Simulation summary

We ran OFR2 on a neutral vacant gallium site in Co2Ga2Sn [P-3m1, #164] (30-atom cell) and found that its N(E) within ~0.4 eV of E_F is 0.802 states/eV per atom and its spin polarization near the Fermi level is -15.71 %.
We ran r2SCAN on a gallium atom occupying an indium lattice site in Ba4ZnIn2 [I4/mmm, #139] (1 in 8) and found that its N(E) within ~0.4 eV of E_F is 0.882 states/eV per atom.
When a neutral vacant platinum site (next to 7 Co, 1 Ni and 4 Pt) in Co5Pt6Ni [Immm, #71] (36-atom cell) is calculated with PBEsol, the N(E) within ~0.4 eV of E_F is 1.254 states/eV per atom, the spin polarization near the Fermi level is -52.10 % and the largest atomic spin magnetic moment is 1.910 Bohr magnetons.
When a cadmium atom occupying a zinc lattice site in Ti2ZnSb3 [P-4m2, #115] (1 in 4) is calculated with r2SCAN, the N(E) within ~0.4 eV of E_F is 0.614 states/eV per atom.
When a neutral Zn vacancy (site 2 of 2) in Rh4CuZn3 [I4/mmm] (32-atom cell) is calculated with SOGGA, the N(E) within ~0.4 eV of E_F is 1.217 states/eV per atom.
When a neutral vacant copper site in CaCu4Si3 [P4/mmm, #123] (32-atom cell) is calculated with LDA, the N(E) within ~0.4 eV of E_F is 0.379 states/eV per atom.
When neutral antisite ruthenium on the zirconium sublattice (11-fold site) in ZrRuSi [Cc, #9] (36-atom cell) is calculated with optB88-vdW (remark: doubtful: the average over energy may be far from the value at the Fermi level itself, and can even change the other way), the N(E) within ~0.4 eV of E_F is 0.467 states/eV per atom.
When neutral antisite sulfur on the tellurium sublattice in ordered CuS0.5Te0.5 [I-42d, #122] (32-atom cell) is calculated with TASK, the N(E) within ~0.4 eV of E_F is 0.697 states/eV per atom.
We ran r2SCAN on RhPt4Pd7 [P-3m1] and found that its N(E) within ~0.4 eV of E_F is 1.599 states/eV per atom.
We ran HSE06 on BaGaSnSb3 [P21/m] and found that its N(E) within ~0.4 eV of E_F is 0.138 states/eV per atom.
When a neutral Pd vacancy in 1T-PdSe2 [P-3m1] (27-atom cell) is calculated with HSE12s, the N(E) within ~0.4 eV of E_F is 0.344 states/eV per atom.
When a neutral vacant yttrium site in YCoSb2 [P4/nmm, #129] (32-atom cell) is calculated with HSE06, the N(E) within ~0.4 eV of E_F is 0.329 states/eV per atom, the spin polarization near the Fermi level is -20.16 %, the total magnetization of the cell is 14.77 Bohr magnetons and the largest atomic spin magnetic moment is 1.827 Bohr magnetons.
When neutral antisite titanium on the vanadium sublattice (site 1 of 2) in TiV5Sb2 [P-4m2, #115] (32-atom cell) is calculated with rMS-RPBEl, the N(E) within ~0.4 eV of E_F is 1.049 states/eV per atom.
We ran PBEsol on a neutral vacant gallium site (next to 5 Ga) in SrCuGa6 [P4/mmm, #123] (32-atom cell) and found that its N(E) within ~0.4 eV of E_F is 0.300 states/eV per atom.
We ran v2-sregTM on As substituting for S (site 6 of 8) in Ta2WMoS8 [P3m1] (1 in 32) and found that its N(E) within ~0.4 eV of E_F is 0.420 states/eV per atom.
We ran rMS-RPBEl on SnSi7C2 [Cm] and found that its N(E) within ~0.4 eV of E_F is 0.045 states/eV per atom.